Calculated properties

the reaction Hf(NH)Br3* → Hf(NH)Br2* + Br* on HfN(100) by non-spin-polarized r2SCAN+rVV10//rev-vdW-DF2 in VASP (remark: the same calculation in rev-vdW-DF2 missed its lab check; these minima needn't be the lowest) → forward barrier from the local minimum just before the transition state 0.765 eV, reverse barrier from the local minimum just after the transition state 0.072 eV
freestanding (001)-oriented monoclinic HfO2 (P21/c) thin film with a thickness of 6 cation layers, unpassivated slab, 2×1 in-plane supercell, 1 Ba in place of Hf and 1 missing O per 53 Å², dopants in the second cation plane by r2SCAN on r2SCAN+rVV10 geometries (remark: not checked against measurements) → solution energy (taking up rock-salt BaO and giving off monoclinic HfO2) 0.904 eV per Ba, change on doping in the vacuum-level step (face near the dopants minus far face) 0.05 eV